First-principles data

Crystal  Symmetry  Case  Theory  Remark  Result
FeNi  #166  (10-10) surface, 3.6 Å film  DFT (PBEsol)  -  mean nearest-neighbour distance 2.381 Å; distance between the top and bottom atomic planes of the slab 2.681 Å; min. internuclear distance 2.371 Å
Sn2CuAg3  #71  (0 1 0) surface, 6.3 Å film  DFT (PBEsol)  -  mean nearest-neighbour distance 2.725 Å; distance between the top and bottom atomic planes of the slab 4.416 Å; min. internuclear distance 2.651 Å
FeNiB2  Pmn21  (100) surface, 4.6 Å film  DFT (PBE)  doubtful  mean nearest-neighbour distance 1.940 Å; distance between the top and bottom atomic planes of the slab 3.156 Å; min. internuclear distance 1.818 Å
Bi2MnTe4  #166  freestanding sheet, 2 layers  PBE+D3(BJ)  -  mean nearest-neighbour distance 2.971 Å; vertical distance between the top and bottom atoms 24.31 Å; average layer-to-layer distance 13.49 Å
Mo2Ta2HfC5  #12  (1 1 0) surface, 11.9 Å film  DFT (PBE)  -  mean nearest-neighbour distance 2.098 Å; distance between the top and bottom atomic planes of the slab 11.24 Å; min. internuclear distance 1.865 Å
CrS2  #122  (1 1 0) surface, 9.0 Å film  DFT (PBE)  -  mean nearest-neighbour distance 2.136 Å; distance between the top and bottom atomic planes of the slab 7.670 Å; min. internuclear distance 2.005 Å
FeCo  -  (110) thin film, about 8 Å thick, with Ga for the outermost Fe  DFT (PBEsol)  -  mean nearest-neighbour distance 2.377 Å; vertical distance between the top and bottom atoms 6.179 Å; shortest interatomic distance between a substituted site and the remainder of the film 2.437 Å
PdCo3Ge4  #12  (1 0 0) surface, 5.8 Å film  DFT (PBE)  -  mean nearest-neighbour distance 2.377 Å; distance between the top and bottom atomic planes of the slab 4.511 Å; min. internuclear distance 2.285 Å